CH4 adsorbed on fluorinated hexagonal La2O3(0001), with 15.0 F per nm², coverage 0.83 per nm², intact | HSE06-D3//r2SCAN+rVV10 (remark: not checked against measurements; one of several forms of this termination; the surface is metastable, as it has a lower form) | Ead (negative values indicate attraction to the surface) -0.22 eV
RhF4(ads) on (Al,Rh)-terminated RhAl(110) with C preadsorbed at 7.9 nm⁻², 1.01 nm² cell | RPBE//rev-vdW-DF2 (remark: the same calculation in rev-vdW-DF2 missed its lab check on clean surfaces; the surface itself rearranges; the layer rearranges into a lower form than its reference; the layer has a lower arrangement that the search missed; may include a further rebuilding of the surface; the layer is metastable) | adsorption energy, with more negative values meaning stronger binding -7.56 eV | change in adsorbate binding energy from the clean surface (positive = weakened, negative = strengthened) -2.37 eV
Si2H6 adsorbed at the a-HfO2 surface with an F density of 6.7 per nm², coverage 0.84 per nm², intact | r2SCAN+rVV10 (remark: not checked against measurements; one small patch, and a learned potential made the glass; the surface is metastable, as it has a lower form) | Ead (negative values indicate attraction to the surface) -0.68 eV
Ru/Si-terminated CsCl-type RuSi(110) precovered with 10.3 Si per nm², with SiI2 adsorbed, 0.97 nm² cell | RPBE//rev-vdW-DF2 (remark: the same calculation in rev-vdW-DF2 missed its lab check on clean surfaces) | adsorption energy, with more negative values meaning stronger binding -1.84 eV
SiH3CH3 on the Si-terminated tetragonal MoSi2(112) surface at an initial F coverage of 16.9 atoms/nm², 1.24 nm² cell | rev-vdW-DF2 (remark: this method missed its lab check on clean surfaces; the surface itself rearranges; the layer has a lower arrangement that the search missed; may include a further rebuilding of the surface) | adsorption energy, with more negative values meaning stronger binding -0.23 eV | change in adsorbate binding energy from the clean surface (positive = weakened, negative = strengthened) 0.08 eV
Zr(NMe2)4 adsorbed on bare β-Si3N4(0001), coverage 0.67 per nm², intact | r2SCAN+rVV10 (remark: not checked against measurements; partly dissociated, with a bond stretched by over 18%; the surface is metastable, as it has a lower form) | Ead (negative values indicate attraction to the surface) -8.83 eV
iPrOH adsorbed on fluorinated bixbyite In2O3(111), with 3.4 bridging F per nm², coverage 0.56 per nm², intact | RPBE-D3//r2SCAN+rVV10 (remark: not checked against measurements) | Ead (negative values indicate attraction to the surface) -1.13 eV
N2H4 on the fluorinated anatase TiO2(101) surface, terminal F 5.2 nm⁻², bridging F 5.2 nm⁻², coverage 0.86 per nm², intact | RPBE-D3//r2SCAN+rVV10 (remark: not checked against measurements) | Ead (negative values indicate attraction to the surface) -0.92 eV
hydroxylated wurtzite ZnO(0001) (5.6 bridging OH per nm²) with adsorbed B2H6, coverage 0.92 per nm², intact | RPBE-D3//r2SCAN+rVV10 (remark: not checked against measurements; the slab has an unscreened polarization field; at best metastable, as a reacted form is lower in r2SCAN+rVV10) | Ead (negative values indicate attraction to the surface) -0.46 eV
atomic Br on Br-precovered Mo(321) (6.3 Br/nm²), 1.11 nm² cell | RPBE//rev-vdW-DF2 (remark: the same calculation in rev-vdW-DF2 missed its lab check on clean surfaces) | adsorption energy, with more negative values meaning stronger binding -2.55 eV | change in adsorbate binding energy from the clean surface (positive = weakened, negative = strengthened) 1.24 eV
SiMe4 adsorbed on a free monolayer of WSe2, coverage 0.66 per nm², intact | HSE06-D3//r2SCAN+rVV10 (remark: not checked against measurements) | Ead (negative values indicate attraction to the surface) -0.58 eV
atomic F adsorbed on Si-terminated tetragonal WSi2(112) precovered with 12.1 O per nm², 1.24 nm² cell | RPBE//rev-vdW-DF2 (remark: the same calculation in rev-vdW-DF2 missed its lab check on clean surfaces; the surface itself rearranges; the layer rearranges into a higher form than its reference, and a lower one may exist; may include a further rebuilding of the surface) | adsorption energy, with more negative values meaning stronger binding -4.99 eV | change in adsorbate binding energy from the clean surface (positive = weakened, negative = strengthened) 0.27 eV
MoO2Cl2 adsorbed on Si-terminated Mo3Si(110) precovered with 8.9 Si per nm², 1.35 nm² cell | rev-vdW-DF2 (remark: this method missed its lab check on clean surfaces; an adsorbed state may be short-lived) | adsorption energy, with more negative values meaning stronger binding -2.54 eV
RhH(CO)4 adsorbed on Rh(111) with an H precoverage of 9.9 nm⁻², 1.01 nm² cell | rev-vdW-DF2 (remark: this method missed its lab check on clean surfaces; an adsorbed state may be short-lived; it may split as it lands) | adsorption energy, with more negative values meaning stronger binding -3.42 eV
H2 adsorbed on Ni-terminated δ-Ni2Si(100) (axes b < a < c) precovered with 2.9 PF3 per nm², 1.05 nm² cell | optB88-vdW//rev-vdW-DF2 (remark: the same calculation in rev-vdW-DF2 missed its lab check on clean surfaces) | adsorption energy, with more negative values meaning stronger binding -0.56 eV | change in adsorbate binding energy from the clean surface (positive = weakened, negative = strengthened) -0.04 eV
Ni(dmap)2 adsorbed on Ni/Si-terminated NiSi(111) precovered with 5.2 Cl per nm², 1.54 nm² cell, dmap: 1-dimethylamino-2-propoxide | RPBE//rev-vdW-DF2 (remark: the same calculation in rev-vdW-DF2 missed its lab check on clean surfaces; the layer rearranges into a higher form than its reference, and a lower one may exist; the search may have missed a lower arrangement of the layer) | adsorption energy, with more negative values meaning stronger binding 0.37 eV
Al(EtCp) adsorbed on Al-terminated NiAl(100) | rev-vdW-DF2 (remark: this method missed its lab check; an adsorbate's ring lies on the surface, and has nearly left its metal) | adsorption energy, with more negative values meaning stronger binding -2.63 eV | formation energy referenced to solid Al and gas-phase CH4 and H2 5.22 eV
cyclo[CH2CH2CH2CH2CH2](ads) on CoSi2(110), Co/Si-terminated | r2SCAN+rVV10//rev-vdW-DF2 (remark: the same calculation in rev-vdW-DF2 missed its lab check) | adsorption energy, with more negative values meaning stronger binding -0.60 eV | E_f (vs. CH4(g), H2(g)) 3.32 eV
SiHCl3 adsorbed on the CH3-precovered Si-terminated NbSi2(10-12) surface (7.8 CH3/nm²), 1.53 nm² cell | optB88-vdW//rev-vdW-DF2 (remark: the same calculation in rev-vdW-DF2 missed its lab check on clean surfaces; the surface itself rearranges; may include a further rebuilding of the surface) | adsorption energy, with more negative values meaning stronger binding -0.51 eV
EtOH adsorbed on fluorinated MgO(111), with 13.1 bridging F per nm², coverage 1.09 per nm², intact | RPBE-D3//r2SCAN+rVV10 (remark: not checked against measurements) | Ead (negative values indicate attraction to the surface) -0.27 eV
Co(acac)2 adsorbed on Co/Si-terminated CoSi(100) precovered with 10.2 H per nm², 1.56 nm² cell, acac: acetylacetonate | r2SCAN+rVV10//rev-vdW-DF2 (remark: the same calculation in rev-vdW-DF2 missed its lab check on clean surfaces; the slab's lower magnetic state isn't used; may be bound too weakly, as this method favours another spin) | adsorption energy, with more negative values meaning stronger binding -1.48 eV | change in adsorbate binding energy from the clean surface (positive = weakened, negative = strengthened) 1.33 eV
pyridine adsorbed on GaAs(100)-(2×2), ending in As-S pairs, coverage 0.78 per nm², intact | ωB97M-V//r2SCAN+rVV10 (remark: not checked against measurements) | Ead (negative values indicate attraction to the surface) -0.89 eV
Zr(NEtMe)4 adsorbed on hydroxylated β-Ga2O3(010), with 5.8 terminal OH and 5.8 bridging OH per nm², coverage 0.49 per nm², intact | rev-vdW-DF2//r2SCAN+rVV10 (remark: not checked against measurements; at best metastable, as a reacted form is lower in r2SCAN+rVV10) | Ead (negative values indicate attraction to the surface) -1.37 eV
Ta(NMe2)5 adsorbed on fluorinated bixbyite Y2O3(111), with 3.1 bridging F per nm², coverage 0.52 per nm², intact | rev-vdW-DF2//r2SCAN+rVV10 (remark: not checked against measurements) | Ead (negative values indicate attraction to the surface) -0.95 eV